{"compound": "a free-standing (100) film of 6 cation layers cut from θ (C2/m) Al2O3", "system": "indexed on a 11.8 × 2.9 × 5.6 Å cell, in-plane lattice relaxed, with areas as cut, bare", "method": "HSE06 on r2SCAN+rVV10 geometries", "remark": "not checked against measurements; the k-mesh can miss a band edge", "ionization energy averaged over both surfaces [eV]": 7.96, "electron affinity averaged over both surfaces [eV]": 1.66, "calculated E_gap (counting any surface states) [eV]": 6.3}
{"compound": "loss of one I atom from adsorbed TiI4 to the N/Ti-terminated TiN(100) surface, leaving TiI3* and I*", "method": "r2SCAN+rVV10//rev-vdW-DF2", "remark": "this method puts whole depositions too far uphill; an adsorbed state has a lower form, perhaps behind a barrier", "surface reaction energy ΔE, each adsorbate in its own cell [eV]": -1.43}
{"compound": "EI fragmentation ScCl3(CO) + e⁻ → [CO]⁺ + ScCl3 + 2e⁻ (gas phase)", "method": "PBE0-D3(BJ)//ωB97X-D3(BJ)", "remark": "not checked against measurements", "reaction threshold energy from thermochemistry at 0 K [eV]": 14.66}
{"compound": "Mo((CH3)3CN)2Cl2 adsorbed on Mo(110)", "method": "detailed balance with unit sticking on rev-vdW-DF2", "remark": "this method missed its lab check on binding energies; some starts fell apart, so it may be short-lived", "common logarithm of the desorption rate coefficient k_des in s⁻¹ at 200 °C": -38.9, "common logarithm of the desorption rate coefficient k_des in s⁻¹ at 300 °C": -28.6, "common logarithm of the desorption rate coefficient k_des in s⁻¹ at 400 °C": -21.4}
{"compound": "ferroelectric LiTaO3", "space_group": "R3c", "system": "C-for-Ta substitution", "method": "r2SCAN", "distance between C and its nearest neighbor O in the +3 charge state [Å]": 1.30, "magnitude of the C displacement from its lattice site for defect charge +3 [Å]": 1.14, "distance between C and its nearest neighbor O in the -1 charge state [Å]": 1.30, "magnitude of the C displacement from its lattice site for defect charge -1 [Å]": 1.10}
{"compound": "gas-phase DI channel e⁻ + WOCl2 → 2e⁻ + WOCl⁺ + Cl", "method": "ωB97M-V//ωB97X-D3(BJ)", "remark": "not checked against measurements; a ground state's spin is unsure", "reaction threshold energy from thermochemistry at 0 K [eV]": 13.21}
{"compound": "gaseous P(NMe2)", "system": "name: (dimethylamido)phosphorus", "method": "ωB97M-V//ωB97X-D3(BJ)", "P 3p character of the excess-electron orbital in the relaxed anion [%]": 94, "RMS radius of the excess-electron orbital in the relaxed anion [Å]": 1.8}
{"compound": "amorphous InGaZnO4 of low density (4.75 g/cm³)", "system": "metal with a share of the trapped electrons at an O vacancy holding one H (charge -1; with two electrons trapped on metals)", "method": "r2SCAN", "remark": "such values missed their lab check; a learned potential made the glass; some sites may ionize in a larger cell; most sites are probably less stable than at charge +1", "magnitude of the ⁶⁷Zn quadrupole coupling constant C_Q, averaged over 4 sites where the metal is Zn [MHz]": 27.0, "smallest absolute ⁶⁷Zn quadrupole coupling constant C_Q among 4 sites occupied by Zn [MHz]": 12.3, "largest absolute ⁶⁷Zn NQCC (C_Q) of 4 sites with Zn in that position [MHz]": 47.8, "site-to-site variation in the absolute ⁶⁷Zn quadrupole coupling constant C_Q (1σ, 4 zinc sites) [MHz]": 17.1}